Computed values

At the transition-state theory on rev-vdW-DF2//r2SCAN+rVV10 level, trihydrido(trimethylamine)aluminium adsorbed on clean Cu(111) surface (0.88 nm² of surface per supercell) (remark: this method missed its lab check on desorption) shows an E_a(molecular desorption, 250 °C) in the Arrhenius rate law of 1.40 eV, a log10 of the rate constant for non-dissociative desorption in s⁻¹ at 150 °C of 0.4, a log10 of the rate constant for non-dissociative desorption in s⁻¹ at 250 °C of 3.6, a log10 of the rate constant for non-dissociative desorption in s⁻¹ at 350 °C of 5.7 and a log10 of the rate constant for non-dissociative desorption in s⁻¹ at 450 °C of 7.2. According to r2SCAN+rVV10, the etch step (*O)3HfF + H2O(g) → (*O)2HfF(OH)···*OH (H2O adding across the Hf-O back bond; Hf in place of the reacting Si atom) on low-cristobalite SiO₂(101) carrying 4.9 single silanol (≡Si–OH) sites per nm² (simulation box with 1.63 nm² in-plane area) has a Hf-O distance at the transition state (a bond that the reaction forms) of 2.10 Å, a O-H distance at the transition state (a bond that the reaction forms) of 1.15 Å, a scissile O–H bond length in the transition structure of 1.28 angstrom and a ν_imag(TS) (lower bound) of 710 cm^-1.